formula	space group	functional	result
CaYNi2As2	P-3m1	r²SCAN	magnitude of e²qQ/h at the As site 9.47 MHz; highest-frequency As NQR line 4.73 MHz
VMn2Fe	F-43m, No. 216	r²SCAN	rigidity modulus 36.5 GPa; Young's modulus 94.9 GPa; Poisson's coefficient ν 0.30; crystallographic density D_x 6.55 g/cm³; K 78.8 GPa; universal elastic anisotropy index 6.8
ordered In0.5Ga0.5I	R-3m, No. 166	r²SCAN+rVV10	energy above hull (E_hull) 106 meV atom⁻¹; cohesive energy (E_coh) 2.51 eV per atom; crystallographic density D_x 4.87 g/cm³; formation enthalpy with spin-orbit coupling -0.349 eV per atom
spinel CdCr2S4	Fd-3m, No. 227	r²SCAN	EFG asymmetry parameter η at the S site 0.00; magnitude of e²qQ/h at the S site 3.60 MHz; highest-frequency S NQR line 1.80 MHz